DFT results

At the r²SCAN level, Sc$_{2}$NiSi$_{3}$(20-21) in P6/mmm (NSP calculation) shows a WF of 4.1 eV.
According to r²SCAN, La$_{4}$Ge$_{5}$Si$_{2}$(1 1 2) in P2/m has a WF of 3.4 eV.
According to r2SCAN+rVV10, L12 ScRh$_{3}$(1 1 1) has a WF of 4.4 eV.
At the r²SCAN level, the (02-21) surface of Hf2Mn3Ni in R-3m shows a WF of 4.0 eV.
At the r2SCAN+D4 level, Y$_{3}$C(0 1 0) in Immm shows a WF of 2.7 eV.
At the PBEsol level, the (11-20) facet of niccolite (NiAs) (NSP calculation) shows a WF of 4.9 eV.
According to r²SCAN, TiSb$_{2}$(2 1 1) in I4/mcm has a WF of 4.4 eV.
At the r2SCAN+rVV10 level, A15 Nb$_{3}$Ir(1 1 1) shows a WF of 3.9 eV.
According to r²SCAN, LaZrPd$_{6}$(1 1 3) in P4/mmm has a WF of 3.9 eV.
According to r²SCAN, Zr$_{6}$PtSn(1 1 0) in Pm-3 has a WF of 3.2 eV.
According to r²SCAN, IrAl$_{3}$(20-21) in P6$_{3}$/mmc has a WF of 4.0 eV.
At the r²SCAN level, PrSi(2 1 0) in Pnma shows a WF of 3.3 eV.
At the LDA level, L12 YIn$_{3}$(1 1 0) shows a WF of 4.2 eV.
According to r²SCAN, Zr$_{3}$NiB$_{3}$(0 1 1) in Cmcm (NSP calculation) has a WF of 3.6 eV.
According to r²SCAN, Sc$_{3}$CuO(1 1 0) in Cmcm has a WF of 3.1 eV.
According to r²SCAN, Dy$_{2}$Cu$_{12}$Ga$_{5}$(01-12) in R-3m has a WF of 4.0 eV.